First-principles data

Within r²SCAN+rVV10, CsNaPb2Cl6 [R3] is found to have a calculated direct gap E_g,dir with spin-orbit coupling included of 2.37 eV.
C₈H₅ClIN₃ [Pna2₁] was studied in r²SCAN+rVV10, where its calculated direct gap E_g,dir with spin-orbit coupling included equals 3.21 eV.
cesium thallium selenide (Cs₃TlSe₃) [C2/m] was studied in r²SCAN+rVV10, where its calculated direct gap E_g,dir with spin-orbit coupling included equals 1.86 eV.
RhPTe [P2₁3] was studied in r2SCAN, where its calculated direct gap E_g,dir with spin-orbit coupling included equals 1.20 eV.
C10H9IO2S [P-1] was studied in r²SCAN+rVV10, where its calculated direct gap E_g,dir with spin-orbit coupling included equals 3.53 eV.
Within r2SCAN, sodium strontium protactinium oxide (Na₃Sr₂PaO₆) [C2/m] is found to have a calculated direct gap E_g,dir with spin-orbit coupling included of 3.60 eV.
TlLaGeS₄ [P2₁/m] was studied in r²SCAN+rVV10, where its calculated direct gap E_g,dir with spin-orbit coupling included equals 2.35 eV.
BaLaMgTaO₆ [F4̄3m] was studied in r2SCAN, where its calculated direct gap E_g,dir with spin-orbit coupling included equals 3.72 eV.